Simulation summary

According to B2GP-PLYP-D3(BJ)//ωB97X-D3(BJ), the gas-phase dissociation InCl2(OMe) → InCl(OMe) + Cl (remark: not checked against measurements) has a bond dissociation energy (BDE) at 0 K of 3.64 eV.
At the r²SCAN-D4//ωB97X-D3(BJ) level, the gas-phase dissociation MoO2EtCl → MoO2Cl + C2H5 (remark: not checked against measurements) shows a bond dissociation energy (BDE) at 0 K of 2.77 eV.
At the ωB97M-V//ωB97X-D3(BJ) level, the gas-phase dissociation HfBr4 → HfBr3 + Br (remark: not checked against measurements) shows a bond dissociation energy (BDE) at 0 K of 4.43 eV.
According to ωB97M-V//ωB97X-D3(BJ), the gas-phase dissociation AlMe2(NH3) → AlMe(NH3) + CH3 (remark: not checked against measurements) has a bond dissociation energy (BDE) at 0 K of 2.18 eV.
At the PBE0-D3(BJ)//ωB97X-D3(BJ) level, the gas-phase dissociation WCp2H → WCpH + Cp (remark: not checked against measurements) shows a bond dissociation energy (BDE) at 0 K of 5.36 eV.
At the CCSD(T)//ωB97X-D3(BJ) level, the gas-phase dissociation MoCl2(OMe) → MoCl2 + OCH3 (remark: not checked against measurements) shows a bond dissociation energy (BDE) at 0 K of 3.94 eV.
At the CCSD(T)//ωB97X-D3(BJ) level, the gas-phase dissociation IrMeCl → IrCl + CH3 (remark: not checked against measurements; a ground state's spin is unsure) shows a bond dissociation energy (BDE) at 0 K of 2.68 eV.
At the PBE0-D3(BJ)//ωB97X-D3(BJ) level, the gas-phase dissociation SiMeCl → SiMe + Cl (remark: not checked against measurements) shows a bond dissociation energy (BDE) at 0 K of 4.49 eV.
According to PBE0-D3(BJ)//ωB97X-D3(BJ), the loss of one C atom from C(OH) to give OH in the gas phase (remark: not checked against measurements) has a bond dissociation energy (BDE) at 0 K of 5.64 eV.
At the PBE0-D3(BJ)//ωB97X-D3(BJ) level, the GeOI + I channel of gas-phase GeOI$_{2}$ dissociation (remark: not checked against measurements) shows a bond dissociation energy (BDE) at 0 K of 2.08 eV.
According to B2GP-PLYP-D3(BJ)//ωB97X-D3(BJ), the gas-phase dissociation AlH(NHtBu) → Al(NHtBu) + H (remark: not checked against measurements) has a bond dissociation energy (BDE) at 0 K of 1.75 eV.
At the ωB97M-V//ωB97X-D3(BJ) level, the gas-phase dissociation HfCl2(OiPr) → HfCl(OiPr) + Cl (remark: not checked against measurements; the spin-orbit correction may lower a closed shell slightly too much) shows a bond dissociation energy (BDE) at 0 K of 5.03 eV.
At the CCSD(T)//ωB97X-D3(BJ) level, the gas-phase dissociation Si(OH)3(OEt) → Si(OH)2(OEt) + OH (remark: not checked against measurements) shows a bond dissociation energy (BDE) at 0 K of 5.93 eV.
According to B2GP-PLYP-D3(BJ)//ωB97X-D3(BJ), the gas-phase dissociation GeEt → Ge + C2H5 (remark: not checked against measurements; an atom's spin-orbit lowering may be too small) has a bond dissociation energy (BDE) at 0 K of 2.42 eV.
At the CCSD(T)//ωB97X-D3(BJ) level, the reaction GeO(OH)(g) → GeO(g) + OH(g) (remark: not checked against measurements) shows a bond dissociation energy (BDE) at 0 K of 1.53 eV.
According to ωB97M-V//ωB97X-D3(BJ), the reaction Co$_{2}$(CO)$_{8}$(g) → 2 Co(CO)$_{4}$(g) (remark: not checked against measurements; the double hybrid and the other functionals disagree) has a bond dissociation energy (BDE) at 0 K of 0.58 eV.
At the ωB97M-V//ωB97X-D3(BJ) level, the gas-phase dissociation TaCl4(acac) → TaCl4 + acac (acac: acetylacetonato) (remark: not checked against measurements) shows a bond dissociation energy (BDE) at 0 K of 4.25 eV.
At the CCSD(T)//ωB97X-D3(BJ) level, the gas-phase dissociation GeHMe2 → GeHMe + CH3 (remark: not checked against measurements) shows a bond dissociation energy (BDE) at 0 K of 2.12 eV.
At the CCSD(T)//ωB97X-D3(BJ) level, the reaction AgCl(NH$_{3}$)(g) → AgCl(g) + NH$_{3}$(g) (remark: not checked against measurements) shows a bond dissociation energy (BDE) at 0 K of 1.31 eV.
According to B2GP-PLYP-D3(BJ)//ωB97X-D3(BJ), the gas-phase dissociation ZnCl(dmae) → ZnCl + dmae (dmae: 2-dimethylaminoethoxo) (remark: not checked against measurements) has a bond dissociation energy (BDE) at 0 K of 4.38 eV.
At the B2GP-PLYP-D3(BJ)//ωB97X-D3(BJ) level, the gas-phase dissociation RhOBr → RhBr + O (remark: not checked against measurements) shows a bond dissociation energy (BDE) at 0 K of 4.04 eV.
At the B2GP-PLYP-D3(BJ)//ωB97X-D3(BJ) level, the gas-phase dissociation toluene → C7H7 (SMILES Cc1[c]cccc1) + H (remark: not checked against measurements) shows a bond dissociation energy (BDE) at 0 K of 4.77 eV.
At the CCSD(T)//ωB97X-D3(BJ) level, the ClNO + O channel of gas-phase ClNO$_{2}$ dissociation (remark: not checked against measurements) shows a bond dissociation energy (BDE) at 0 K of 2.89 eV.
According to B2GP-PLYP-D3(BJ)//ωB97X-D3(BJ), the gas-phase dissociation ZnCp2 → ZnCp + Cp (remark: not checked against measurements) has a bond dissociation energy (BDE) at 0 K of 2.56 eV.
According to B2GP-PLYP-D3(BJ)//ωB97X-D3(BJ), the ReO$_{2}$Cl + O channel of gas-phase ReO$_{3}$Cl dissociation (remark: not checked against measurements) has a bond dissociation energy (BDE) at 0 K of 6.15 eV.
According to B2GP-PLYP-D3(BJ)//ωB97X-D3(BJ), the removal of NH3 from gaseous Mo(CO)4(NH3) to leave Mo(CO)4 (remark: not checked against measurements) has a bond dissociation energy (BDE) at 0 K of 1.36 eV.
According to B2GP-PLYP-D3(BJ)//ωB97X-D3(BJ), the gas-phase dissociation RhBr(CO) → RhBr + CO (remark: not checked against measurements) has a bond dissociation energy (BDE) at 0 K of 1.94 eV.
At the CCSD(T)//ωB97X-D3(BJ) level, the gas-phase dissociation ZnMeBr → ZnMe + Br (remark: not checked against measurements) shows a bond dissociation energy (BDE) at 0 K of 4.19 eV.
At the CCSD(T)//ωB97X-D3(BJ) level, the MoF$_{3}$ + F channel of gas-phase MoF$_{4}$ dissociation (remark: not checked against measurements) shows a bond dissociation energy (BDE) at 0 K of 4.45 eV.
At the ωB97M-V//ωB97X-D3(BJ) level, the gas-phase dissociation Hacnac → CH3NHC(CH2)CHC(O)CH3 + H (parent molecule: 4-methylamino-3-penten-2-one) (remark: not checked against measurements) shows a bond dissociation energy (BDE) at 0 K of 3.87 eV.
At the CCSD(T)//ωB97X-D3(BJ) level, the reaction Ti(NH$_{2}$)$_{2}$(g) → Ti(NH$_{2}$)(g) + NH$_{2}$(g) (remark: not checked against measurements) shows a bond dissociation energy (BDE) at 0 K of 4.21 eV.
At the CCSD(T)//ωB97X-D3(BJ) level, the gas-phase dissociation GaEt → Ga + C2H5 (remark: not checked against measurements) shows a bond dissociation energy (BDE) at 0 K of 2.43 eV.